DFT results

Q: What does r2SCAN give for triclinic Fe₂V₄Zr₃ (P1̄)?
A: The magnetic moment per atom is 0.03 μB per atom.

Task: estimate the PBEsol+DMFT at 600 K with a fixed double counting, paramagnetic result for tetragonal B₂Co₅Si (I4/mcm).
Answer: PM-state E_gap (DMFT) 0.0 eV, DFT+DMFT mass enhancement factor 1.59, DMFT Sommerfeld coefficient per mole of formula units 39.5 mJ/(mol K²), largest DMFT instantaneous on-site magnetic moment (z component) 1.46 μB and largest long-time local moment (z component, paramagnetic DMFT) 0.39 μB

Task: estimate the r2SCAN result for orthorhombic SrIn₂O₄ (strontium indate) (Pnma).
Answer: formation energy per atom -2.25 eV per atom

Task: estimate the r2SCAN result for triclinic Li₂W₂O₇ (lithium ditungstate) (P1̄).
Answer: ρ_calc 6.02 g/cm³, formation energy with respect to competing phases -4 meV per atom and E_coh per atom 5.91 eV per atom

Task: estimate the r2SCAN result for the (111̄) surface of monoclinic P₂Pd₃Ra (C2/m).
Answer: E_surf 0.73 J/m2

Q: What does r2SCAN give for rhombohedral La₃Rh₂ (R3̄)?
A: The G-modulus is 11 GPa and the Young's modulus (Y) is 31 GPa.

Task: estimate the r2SCAN result for the (301) surface of tetragonal B₂CoMn₂ (P4/mbm).
Answer: electron work function 4.68 eV

Task: estimate the r²SCAN+DMFT at 600 K with a fixed double counting result for cubic B₆Co₂₀V₃ (Fm3̄m).
Answer: magnetic-ion contribution to the states at the poorer edge of the DMFT gap (0 if there is no gap or a wide band sets it) 0.00 % and mean long-time local moment on cobalt in dynamical mean-field theory 0.31 μB

Q: What does r2SCAN give for the (513̄) surface of monoclinic Au₂Ni₄Si₇ (C2/m) (nonmagnetic calculation)?
A: The E_surf is 1.48 J/m2.

Task: estimate the r2SCAN result for the (110) surface of CuMnTeO6 (Pc).
Answer: E_surf 0.91 J/m2

Task: estimate the r²SCAN+rVV10 result for the (011) surface of triclinic C₂₀H₄B₂F₁₀ (P1̄).
Answer: E_surf 0.14 J/m2

Task: estimate the r2SCAN result for tetragonal Sr₂RhO₄ (distrontium rhodate) (I4/mmm) (remark: the magnetic order is undecided).
Answer: largest atomic magnetic moment 0.60 μB, saturation magnetisation μ_0M_s 0.14 T, magnitude of the spin polarisation P at the Fermi energy 91 % and energy of the lowest non-ferromagnetic order relative to the ferromagnetic state 0.0 meV per magnetic atom

Task: estimate the r2SCAN result for the (111) surface of cubic Li3Bi (Fm-3m) (remark: may be polar).
Answer: E_surf 0.65 J/m2

Task: estimate the r2SCAN result for the (221̄) surface of monoclinic Fe₂I₆Li (C2/c) (remark: perhaps lowered by a distortion).
Answer: E_surf 0.06 J/m2

Task: estimate the r²SCAN+rVV10 result for rock-salt calcium sulfide.
Answer: bulk modulus B_0 63 GPa
When it is measured, the bulk modulus is 64 GPa.

Q: What does HSE06 give for ZnInPSe (R3m)?
A: The computed minimum direct energy gap is 1.76 eV and the computed band-gap energy (incl. SOC) is 1.70 eV.